## clean m-HfO₂(001), surface Hf atom (bonded to 5 O, and to O of the adsorbate; 0.9 Å below the adsorbate-free surface's top heavy atom; one of 2 alike) beside reacted H2O (split into OH (on Hf) and H (on O)), coverage 0.95 per nm²
r2SCAN on r2SCAN+rVV10 geometries results
remark: the surface is metastable, as it has a lower form; other products may be lower
ground-state Bader charge of Hf: 2.63 e
Bader charge on Hf in the core-hole state, including the charge of the hole: 2.77 e
spread of the Hf 4f7/2 initial-state shifts across like atoms (highest minus lowest): 0.25 eV